Formula & Symmetry & Theory & Volume [Å³ per atom] \\
\hline
orthorhombic Fe6Al3VSi2 & Cmmm, orthorhombic & LDA & 11 \\